DFT results

Task: estimate the r2SCAN ΔSCF on r2SCAN+rVV10 geometries result for a Ga atom (in C2H6Ga; bonded to 2 C, and to O of the surface) of reacted GaMe3 (split into C2H6Ga (on O) and C2H6 (with CH3 from the slab, with no bond to the surface)) on α-cristobalite SiO2(101) with 4.9 OCH3 per nm² (coverage 0.61 per nm²) (remark: its lab check passed, but had no case like this; its calibration, in a metal, may not carry over; other products may be lower).
Answer: binding energy E$_{b}$ of the gallium 2p3/2 level with respect to the vacuum level of the surface without adsorbates (calibrated to one measured line) 1121.91 eV

Q: What does HSE06 ΔSCF on r2SCAN+rVV10 geometries give for a surface Ga atom (bonded to 3 O, and to N of the adsorbate; level with the adsorbate-free surface's top heavy atom; one of 2 alike) beside the adsorbed product of the step Hf(NMe2)4 → Hf(NMe2)3* + NMe2* on bare β-Ga2O3(010) (coverage 0.73 per nm²) (remark: its lab check passed, but had no case like this; the surface is metastable, as it has a lower form; its calibration, in a metal, may not carry over; the product may have lower forms)?
A: The binding energy E$_{b}$ of the gallium 2p3/2 level with respect to the vacuum level of the surface without adsorbates (calibrated to one measured line) is 1122.83 eV.

Task: estimate the PBEsol ΔSCF on r2SCAN+rVV10 geometries result for a surface Ga atom (bonded to 3 As, and to O of the adsorbate; 0.2 Å below the adsorbate-free surface's top heavy atom) beside the adsorbed product of the step H2O → OH* + H* (H2O dissociates at a bond to H) on GaAs(110) (clean surface) (surface concentration Γ = 0.74 nm⁻²) (remark: its lab check passed, but had no case like this; its calibration, in a metal, may not carry over; the product may have lower forms).
Answer: binding energy E$_{b}$ of the gallium 2p3/2 level with respect to the vacuum level of the surface without adsorbates (calibrated to one measured line) 1121.46 eV

Q: What does PBEsol ΔSCF on r2SCAN+rVV10 geometries give for a surface Ga atom (bonded to 4 O, and to N of the adsorbate; 1.0 Å below the adsorbate-free surface's top heavy atom) beside the adsorbed product of the step O-Zr(NMe2)3* + H2O → O-Zr(NMe2)2(OH)* + HNMe2 (earlier: Zr(NMe2)4 binds at O-H and loses NMe2 as HNMe2) on amorphous InGaZnO4 with 6.9 OH per nm² (coverage 0.86 per nm²) (remark: its lab check passed, but had no case like this; one small patch, and a learned potential made the glass; the surface is metastable, as it has a lower form; its calibration, in a metal, may not carry over; the product may have lower forms)?
A: The binding energy E$_{b}$ of the gallium 2p3/2 level with respect to the vacuum level of the surface without adsorbates (calibrated to one measured line) is 1121.57 eV.

Q: What does PBEsol ΔSCF on r2SCAN+rVV10 geometries give for a surface Ga atom (bonded to 3 N, and to C of the adsorbate; 0.2 Å above the adsorbate-free surface's top heavy atom) beside reacted AlMe2Cl (split into CH3AlCl (on Ga and N) and CH3 (on Ga)) on bare GaN(10-10) (coverage 1.01 per nm²) (remark: its lab check passed, but had no case like this; its calibration, in a metal, may not carry over; other products may be lower)?
A: The binding energy E$_{b}$ of the gallium 2p3/2 level with respect to the vacuum level of the surface without adsorbates (calibrated to one measured line) is 1121.51 eV.

Task: estimate the PBEsol ΔSCF on r2SCAN+rVV10 geometries result for a surface Ga atom (bonded to 3 As, and to O of the adsorbate; 0.6 Å below the adsorbate-free surface's top heavy atom) beside intact adsorbed H2O2 on bare In0.5Ga0.5As(110) (coverage 0.69 per nm²) (remark: its lab check passed, but had no case like this; the alloy is an ordered stand-in; its calibration, in a metal, may not carry over; at best metastable, as a reacted form is lower).
Answer: binding energy E$_{b}$ of the gallium 2p3/2 level with respect to the vacuum level of the surface without adsorbates (calibrated to one measured line) 1121.76 eV